Q: What does DFT-PBEsol give for monoclinic IrCo$_{2}$AlY$_{2}$ (C2/m)?
A: The R(589 nm) is 58.15 %, the n(589 nm) is 3.207, the extinction coefficient κ (λ = 589 nm) is 3.599, the n(193 nm) is 1.346 and the extinction coefficient κ (λ = 193 nm) is 1.714.

Q: What does DFT-HSE06 give for cubic ZnCu$_{2}$O$_{4}$ (Fd$\bar{3}$m)?
A: The total magnetic moment per atom is 0.57 Bohr magnetons per atom.